First-principles data

At the r²SCAN level, monoclinic LaCo<sub>3</sub>O<sub>6</sub> (space group C2/m, #12) (temperature: 300) shows a lattice thermal conductivity in its best direction at 300 K by the Boltzmann equation in r2SCAN of 42.87 W/(m K), a mean lattice thermal conductivity with one isotope of each element at 300 K by the Boltzmann equation in r2SCAN of 29.52 W/(m K), a share of the heat-carrying phonons' scattering that is by four-phonon collisions at 300 K by the Boltzmann equation in r2SCAN of 3.5 %, a free path beyond which half of the heat is carried at 300 K by the Boltzmann equation in r2SCAN of 34.0 nm, a lattice thermal conductivity along a at 300 K by the Boltzmann equation in r2SCAN of 42.87 W/(m K) and a lattice thermal conductivity along b at 300 K by the Boltzmann equation in r2SCAN of 34.50 W/(m K).
At the r²SCAN level, monoclinic MgZnSb<sub>4</sub> (space group Pc, #7) (temperature: 300) shows a lattice thermal conductivity in its best direction at 300 K by the Boltzmann equation in r2SCAN of 5.25 W/(m K), a mean lattice thermal conductivity with one isotope of each element at 300 K by the Boltzmann equation in r2SCAN of 4.60 W/(m K), a share of the heat-carrying phonons' scattering that is by four-phonon collisions at 300 K by the Boltzmann equation in r2SCAN of 11.3 %, a free path beyond which half of the heat is carried at 300 K by the Boltzmann equation in r2SCAN of 167.0 nm, a lattice thermal conductivity along a at 300 K by the Boltzmann equation in r2SCAN of 5.25 W/(m K) and a lattice thermal conductivity along b at 300 K by the Boltzmann equation in r2SCAN of 4.43 W/(m K).
At the r²SCAN level, trigonal MgH<sub>2</sub> (space group P-31m, #162) (temperature: 300) shows a lattice thermal conductivity in its best direction at 300 K by the Boltzmann equation in r2SCAN of 19.77 W/(m K), a mean lattice thermal conductivity with one isotope of each element at 300 K by the Boltzmann equation in r2SCAN of 22.12 W/(m K), a share of the heat-carrying phonons' scattering that is by four-phonon collisions at 300 K by the Boltzmann equation in r2SCAN of 5.0 %, a free path beyond which half of the heat is carried at 300 K by the Boltzmann equation in r2SCAN of 64.7 nm, a lattice thermal conductivity along a at 300 K by the Boltzmann equation in r2SCAN of 19.65 W/(m K) and a lattice thermal conductivity along b at 300 K by the Boltzmann equation in r2SCAN of 19.65 W/(m K).
According to r²SCAN, tetragonal CuBe<sub>2</sub>GaTe<sub>4</sub> (space group I-4, #82) (temperature: 300) has a lattice thermal conductivity in its best direction at 300 K by the Boltzmann equation in r2SCAN of 18.18 W/(m K), a mean lattice thermal conductivity with one isotope of each element at 300 K by the Boltzmann equation in r2SCAN of 18.56 W/(m K), a share of the heat-carrying phonons' scattering that is by four-phonon collisions at 300 K by the Boltzmann equation in r2SCAN of 8.9 %, a free path beyond which half of the heat is carried at 300 K by the Boltzmann equation in r2SCAN of 224.7 nm, a lattice thermal conductivity along a at 300 K by the Boltzmann equation in r2SCAN of 18.18 W/(m K) and a lattice thermal conductivity along b at 300 K by the Boltzmann equation in r2SCAN of 18.18 W/(m K).
At the r²SCAN level, trigonal GaGeCN (space group P3m1, #156) (temperature: 300) shows a lattice thermal conductivity in its best direction at 300 K by the Boltzmann equation in r2SCAN of 182.88 W/(m K), a mean lattice thermal conductivity with one isotope of each element at 300 K by the Boltzmann equation in r2SCAN of 257.68 W/(m K), a share of the heat-carrying phonons' scattering that is by four-phonon collisions at 300 K by the Boltzmann equation in r2SCAN of 2.9 %, a free path beyond which half of the heat is carried at 300 K by the Boltzmann equation in r2SCAN of 452.3 nm, a lattice thermal conductivity along a at 300 K by the Boltzmann equation in r2SCAN of 182.88 W/(m K) and a lattice thermal conductivity along b at 300 K by the Boltzmann equation in r2SCAN of 182.88 W/(m K).
At the r²SCAN level, Cr4Ga (space group R-3m) (temperature: 300) (remark: without scattering by spins) shows a lattice thermal conductivity in its best direction at 300 K by the Boltzmann equation in r2SCAN of 24.40 W/(m K), a mean lattice thermal conductivity with one isotope of each element at 300 K by the Boltzmann equation in r2SCAN of 27.20 W/(m K), a lattice thermal conductivity along a at 300 K by the Boltzmann equation in r2SCAN of 24.40 W/(m K), a lattice thermal conductivity along b at 300 K by the Boltzmann equation in r2SCAN of 24.40 W/(m K) and a lattice thermal conductivity along c at 300 K by the Boltzmann equation in r2SCAN of 23.36 W/(m K).
At the r²SCAN level, Ru2ZrSi (space group Fm-3m) (temperature: 300) shows a lattice thermal conductivity in its best direction at 300 K by the Boltzmann equation in r2SCAN of 16.25 W/(m K), a mean lattice thermal conductivity with one isotope of each element at 300 K by the Boltzmann equation in r2SCAN of 18.50 W/(m K), a share of the heat-carrying phonons' scattering that is by four-phonon collisions at 300 K by the Boltzmann equation in r2SCAN of 6.0 %, a free path beyond which half of the heat is carried at 300 K by the Boltzmann equation in r2SCAN of 22.3 nm, a lattice thermal conductivity along a at 300 K by the Boltzmann equation in r2SCAN of 16.25 W/(m K) and a lattice thermal conductivity along b at 300 K by the Boltzmann equation in r2SCAN of 16.25 W/(m K).
According to r²SCAN, tetragonal PaMgCSb (space group P4/nmm, #129) (temperature: 300) has a lattice thermal conductivity in its best direction at 300 K by the Boltzmann equation in r2SCAN of 8.83 W/(m K), a mean lattice thermal conductivity with one isotope of each element at 300 K by the Boltzmann equation in r2SCAN of 6.75 W/(m K), a share of the heat-carrying phonons' scattering that is by four-phonon collisions at 300 K by the Boltzmann equation in r2SCAN of 6.8 %, a free path beyond which half of the heat is carried at 300 K by the Boltzmann equation in r2SCAN of 20.3 nm, a lattice thermal conductivity along a at 300 K by the Boltzmann equation in r2SCAN of 8.83 W/(m K) and a lattice thermal conductivity along b at 300 K by the Boltzmann equation in r2SCAN of 8.83 W/(m K).
At the r²SCAN level, orthorhombic Zr<sub>2</sub>Nb<sub>2</sub>MoN<sub>6</sub> (space group Cmcm, #63) (temperature: 300) shows a lattice thermal conductivity in its best direction at 300 K by the Boltzmann equation in r2SCAN of 27.91 W/(m K), a mean lattice thermal conductivity with one isotope of each element at 300 K by the Boltzmann equation in r2SCAN of 29.63 W/(m K), a share of the heat-carrying phonons' scattering that is by four-phonon collisions at 300 K by the Boltzmann equation in r2SCAN of 3.6 %, a free path beyond which half of the heat is carried at 300 K by the Boltzmann equation in r2SCAN of 79.2 nm, a lattice thermal conductivity along a at 300 K by the Boltzmann equation in r2SCAN of 26.55 W/(m K) and a lattice thermal conductivity along b at 300 K by the Boltzmann equation in r2SCAN of 27.91 W/(m K).
According to r²SCAN, tetragonal HgCdTe<sub>2</sub> (space group I-42d, #122) (temperature: 300) has a lattice thermal conductivity in its best direction at 300 K by the Boltzmann equation in r2SCAN of 0.91 W/(m K), a mean lattice thermal conductivity with one isotope of each element at 300 K by the Boltzmann equation in r2SCAN of 0.86 W/(m K), a share of the heat-carrying phonons' scattering that is by four-phonon collisions at 300 K by the Boltzmann equation in r2SCAN of 36.0 %, a free path beyond which half of the heat is carried at 300 K by the Boltzmann equation in r2SCAN of 46.1 nm, a lattice thermal conductivity along a at 300 K by the Boltzmann equation in r2SCAN of 0.83 W/(m K) and a lattice thermal conductivity along b at 300 K by the Boltzmann equation in r2SCAN of 0.83 W/(m K).
According to r²SCAN, monoclinic BeB<sub>2</sub>O<sub>4</sub> (space group P2<sub>1</sub>/c, #14) has a lattice thermal conductivity in its best direction at 300 K by the Boltzmann equation in r2SCAN of 132.50 W/(m K).
At the r2SCAN+rVV10 level, Ru2TaIn (space group Fm-3m) (temperature: 300, grain: 20) (remark: without scattering by electrons) shows a lattice thermal conductivity in its best direction at 300 K by the Boltzmann equation in r2SCAN of 24.19 W/(m K), a mean lattice thermal conductivity with one isotope of each element at 300 K by the Boltzmann equation in r2SCAN of 26.11 W/(m K), a lattice thermal conductivity along a at 300 K by the Boltzmann equation in r2SCAN of 24.19 W/(m K), a lattice thermal conductivity along b at 300 K by the Boltzmann equation in r2SCAN of 24.19 W/(m K) and a lattice thermal conductivity along c at 300 K by the Boltzmann equation in r2SCAN of 24.19 W/(m K).